Computed values

HfTe4 (P4/mcc); derived from first-order quasi-harmonic phonons in HSE06 (with r²SCAN's k-mesh correction); thermoelastic relaxation strength at 300 K (HSE06) 8.78 parts per thousand
La2InTe (R-3m); derived from first-order quasi-harmonic phonons in HSE06 (with r²SCAN's k-mesh correction); thermoelastic relaxation strength at 300 K (HSE06) 10.77 parts per thousand
rhombohedral magnesium zirconate (MgZrO3) (#161); derived from first-order quasi-harmonic phonons in HSE06 (with r²SCAN's k-mesh correction); thermoelastic relaxation strength at 300 K (HSE06) 10.08 parts per thousand
tetragonal Ga2S2Te (#109); derived from first-order quasi-harmonic phonons in HSE06 (with r²SCAN's k-mesh correction); thermoelastic relaxation strength at 300 K (HSE06) 4.24 parts per thousand